4H-carborundum, (Si_C–Ti_Si) defect complex, 4H polytype, charge -1, spin 1/2, on the quasi-cubic site of C and the quasi-cubic site of Si, about Cs symmetry, nucleus: Si with 3 Si at 2.17 Å and 1 Ti at 2.35 Å, part of the defect, 2.35 Å from the atom with the most spin by hybrid DFT (HSE06) (remark: the isotropic part lacks core polarization) → Si-29 contact hyperfine constant 28.0 MHz, anisotropic part b of the silicon-29 hyperfine interaction (where A∥ = a + 2b) 0.45 MHz
zinc-blende SiGe (F-43m, No. 216), Co_Si, an ordered alloy, charge -1, spin 1, about Cs symmetry, nucleus: Si with 4 Ge at 2.39 to 2.41 Å, 3.93 Å from the atom with the most spin, mean of 4 alike by hybrid DFT (HSE06) (remark: the isotropic part lacks core polarization) → Si-29 contact hyperfine constant -9.41 MHz, anisotropic part b of the silicon-29 hyperfine interaction (where A∥ = a + 2b) -1.06 MHz